Simulation summary

With DFT-r2SCAN, we obtain for the (001) surface of CdSnGe2O6 (C2/c) (10.5 Å film) an electron affinity χ of 3.87 eV.

With r2SCAN+rVV10, we obtain for orthorhombic AgPS(100) (Pnma) (film thickness 11.8 Å) an electron affinity χ of 4.42 eV.

With DFT-r2SCAN, we obtain for the (001) surface of NaRuBi2O6 (P21/c) (8.0 Å film) (remark: not the ground state) an electron affinity χ of 3.86 eV.

Calculations on a freestanding sheet of rhombohedral SnS<sub>2</sub> (R-3m) (2 ML) with PBEsol+D3(BJ) yield an electron affinity χ of 5.25 eV. When SnS2 (P-3m1) is measured, the electron affinity is 4.2 eV.

Calculations on orthorhombic ordered Cd<sub>0.2</sub>Hg<sub>0.6</sub>Zn<sub>0.2</sub>Se(010) (Imm2) (film thickness 8.5 Å) with DFT-r2SCAN yield an electron affinity χ of 4.55 eV.

With HSEsol, we obtain for trigonal Pb<sub>2</sub>SnSTe<sub>2</sub>(11-20) (P-3m1) (film thickness 4.4 Å) an electron affinity χ of 3.30 eV.

Calculations on hexagonal Zn<sub>3</sub>S<sub>2</sub>Te(10-10) (P6<sub>3</sub>mc) (film thickness 10.3 Å) with DFT-HSE06 yield an electron affinity χ of 3.83 eV.

With HISS, we obtain for orthorhombic B<sub>5</sub>P<sub>2</sub>AsSb<sub>2</sub>(010) (Imm2) (film thickness 6.8 Å) an electron affinity χ of 4.40 eV.

Calculations on a neutral missing Te atom in a sheet of ordered W<sub>0.5</sub>Mo<sub>0.5</sub>SeTe (36-atom host supercell) with TM (remark: doubtful) yield an electron affinity χ of 4.08 eV.

With HSEsol, we obtain for the (010) surface of CdSnAsSb (Cc) (4.5 Å film) an electron affinity χ of 4.08 eV.

With PBEsol+U, we obtain for monoclinic In<sub>2</sub>MnNiO<sub>6</sub>(010) (P2<sub>1</sub>/c) (film thickness 5.3 Å) an electron affinity χ of 5.19 eV.

With DFT-r2SCAN, we obtain for orthorhombic CuAsTe<sub>3</sub>(110) (Cmc2<sub>1</sub>) (film thickness 12.4 Å) an electron affinity χ of 4.26 eV.